Computed values

CdBeSe$_2$ (Pmc2$_1$), (1 1 0) surface, 13.5 Å thick | hybrid DFT (HSE06) | average nearest-neighbor distance 2.304 Å | z$_{max}$ − z$_{min}$ of the slab's atomic positions 11.55 Å | minimum interatomic distance 2.114 Å
WNb$_2$HfN$_2$ (P4mm), point defect $\mathrm{S_{N}}$ (next to 4 Hf, 1 Nb and 1 W), substituted fraction x = 1/8 | SG4 (remark: doubtful: it includes the strain energy of another functional's geometry) | substitution energy 2.30 eV
AlIrBaO$_6$ (P312) | DFT (r2SCAN) | cell volume per atom 14.2 A^3/atom
BiCuBa (I4$_1$md), (1 1 0) surface, 10.0 Å thick | HISS | calculated bandgap energy 0.90 eV
Sn$_4$GeSSe$_9$ (Cm), 2D sheet, layer count 1 | optPBE-vdW (remark: doubtful: it includes the strain energy of another functional's geometry) | ΔH$_f$ -0.20 eV/atom
Ru5Co (R32), neutral Ru vacancy (next to 2 Co and 10 Ru), 24-atom cell, Ru-rich | DFT (LDA) (remark: doubtful: it includes the strain energy of another functional's geometry) | formation enthalpy 2.93 eV
W$_3$Zr$_3$N$_4$ (C2) | DFT (r2SCAN) | cell volume per atom 12.7 A^3/atom
PtPdSb$_2$ (P$\bar{3}$m1), (10$\bar{1}$0) surface, 3.6 Å thick | DFT-PBEsol | near-Fermi-level density of states (DOS, window half-width ≈ 0.2 eV) 0.893 states/eV per atom
Sc$_6$Se$_2$S$_3$ (C2/m), (0 1 0) surface, 5.5 Å thick | hybrid DFT (HSE06) | near-Fermi-level density of states (DOS, window half-width ≈ 0.2 eV) 0.507 states/eV per atom
HfZrAuAg (P4mm), (110) surface, 4.9 Å film | hybrid DFT (HSE06) (remark: doubtful: it includes the strain energy of another functional's geometry) | surface energy per unit area 1.59 J/m²
vacancy-ordered double perovskite cesium zirconium chloride, neutral point defect $\mathrm{V_{Zr}}$, 36-atom host supercell, chemical potentials taken from the elemental phases | DFT-PBEsol | formation enthalpy 12.10 eV
TaNb2As (I-4), (110) surface, 14.5 Å film | hybrid DFT (HSE06) (remark: doubtful: it includes the strain energy of another functional's geometry) | surface energy per unit area 1.94 J/m²
pyrite-type tin dioxide, point defect $\mathrm{Li_{Sn}}$, substituted fraction x = 1/16 | DFT-PBEsol | total spin magnetic moment of the cell 3 Bohr magnetons | maximum spin magnetic moment on a single atom 0.313 Bohr magnetons
Sc$_8$C$_3$NS$_3$ (R$\bar{3}$m), neutral point defect $\mathrm{S_{i}}$, 30-atom host supercell, chemical potentials taken from the elemental phases | mBEEF (remark: doubtful: it includes the strain energy of another functional's geometry) | formation enthalpy -4.24 eV
CaCoNiGe2 (I-4m2) | DFT (r2SCAN) | unit cell dimension a 4.025 Å | cell length c 10.07 Å | density 6.168 g/cc | average nearest-neighbor distance 2.498 Å | minimum interatomic distance 2.337 Å
2H-MoSSe | r²SCAN+D3(BJ) | ΔH$_f$ -0.90 eV/atom